compound  case  theory  remark  shortest bond length Ni-Al [Å]  longest bond length Ni-Al [Å]  shortest bond length Ni-Ni [Å]  longest bond length Ni-Ni [Å]  bond length Ni-C (to the adsorbate) [Å]
bare NiAl(110)  surface Ni atom (bonded to 6 Al and 4 Ni, and to C of the adsorbate; level with the adsorbate-free surface's top heavy atom) beside intact adsorbed MgCp2, coverage 1.08 per nm²  r2SCAN+rVV10  partly dissociated, with a bond stretched by over 18%  2.47  2.53  2.84  2.95  2.13